Computed values

compound, symmetry, method, remark, computed energy band gap [eV], measured
MgWTe3O12, "P2, #3", r²SCAN, -, 1.7, -
As2Se3 (arsenic(III) selenide), "P-31c, #163", HSE, -, 0.0, As2Se3 (amorphous): optical gap 1.75 eV (approximate)
GdNi2Ir3, "P6/mmm, #191", HSE, -, 0.0, -
Bi2O3, P1, HSE, -, 2.6, "Bi2O3 (α, monoclinic, P21/c): band gap 2.8 eV"
C11H20N2O4, "P-1, #2", r²SCAN+rVV10, -, 4.8, -
BaY2Si2O7F2, "P-1, #2", GW (G0W0 from r²SCAN), -, 8.2, -
La6InGe2, Immm, r²SCAN, -, 0.0, -
Hf2ZrAs, "Cmcm, #63", r²SCAN, -, 0.0, -
Ra3CaTa2O9, "P-3m1, #164", HSE, -, 4.9, -
Sc2Mg3Hf2, "Cmmm, #65", r²SCAN, -, 0.0, -
AgSnAsSe3, "P2_1/m, #11", HSE, -, 0.8, -
CaCo2Mn4O12, "C2, #5", HSE, -, 3.3, -
Ca3DyBi3, "Cc, #9", HSE, 4f levels left out, 0.8, -
SrCaPdZn, "R3m, #160", r²SCAN+rVV10, -, 0.0, -
CaZnOSe, "P6_3mc, #186", HSE, -, 3.2, -
α-ZrNI, Pmmn, HSE, -, 2.2, -
UCu5, "F-43m, #216", r²SCAN, -, 0.0, "band gap 0 eV (a metal, no gap)"
Ca2YbReO6, "P2_1/c, #14", HSE, -, 1.3, -
RbTe3O6F, "R-3, #148", r²SCAN, -, 3.7, -
C10H8N2O8, "P2_1/c, #14", r²SCAN+rVV10, -, 2.1, -
MgSnO3, R3c, HSE, -, 4.1, "MgSnO3 (phase not stated): optical gap 3.38 eV (film, direct allowed, spray-deposited from 1:1 Mg:Sn solution, annealed at 500 C, Tauc plot)"
PuAgAsO, "P4/nmm, #129", HSE, -, 0.0, -
Cs5BiMo4O16, C2/c, HSE, -, 4.9, -
(NO2)AsF6 (nitryl hexafluoroarsenate), "C2/m, #12", r²SCAN+rVV10, -, 4.2, -